Computed values

When SrLaTa₂O₃N₃ (P1, no. 1) is calculated with r²SCAN shifted to the HSE06 gap, the calculated onset above band gap is 0.32 eV, the onset of direct absorption at 10 per μm is 3.18 eV, the direct absorption at 589 nm is 0.095 per μm and the efficiency of an ideal solar cell 0.5 μm thick by direct absorption is 14.5 %.